Simulation summary

Cd0.9375Hg0.0625S/ZnTe0.375S0.625 heterojunction, pseudomorphic on GaAs(001) by HSE06 with spin–orbit coupling => CBO (second layer relative to the first layer) 1.068 eV, VBO (first layer relative to the second layer) -0.953 eV, theoretical bandgap of the first layer 1.915 eV, theoretical bandgap of the second layer 2.030 eV
ZnS0.25Te0.75/Hg0.625Cd0.375S0.75Se0.25 on InP(001) by HSE06 with spin–orbit coupling => CBO (second layer relative to the first layer) -1.672 eV, VBO (first layer relative to the second layer) 0.593 eV, theoretical bandgap of the first layer 1.821 eV, theoretical bandgap of the second layer 0.742 eV